First-principles data

ωB97M-V//r2SCAN+rVV10 gives the reaction O-[C2H6ClSi]* + Hf(NMe2)4 → O-Hf(NMe2)3* + [C2H6ClSi]NMe2 (Hf(NMe2)4 = tetrakis(dimethylamido)hafnium) at a full inhibitor layer of dichlorodimethylsilane (bound by SiMe2Cl2 + H* → SiC2H6Cl* + HCl; 3.3 per nm²) on amorphous HfO2 with 6.7×10¹⁴ OH/cm² (1.19 nm² supercell) (remark: not checked against measurements; one patch of a glass that a learned potential made) a reaction energy from the separated reactants to the adsorbed products of 0.39 eV.